- Ni substituting for Al at the Σ5 (310)[001] symmetric tilt grain boundary in θ-CuAl2, boundary loaded with 1.1 solute atoms per nm²: RPBE (remark: not checked against measurements; may include another fault beside the boundary) ΔE_seg, most stable site, referenced to the like site in bulk CuAl₂ (negative for binding) -0.91 eV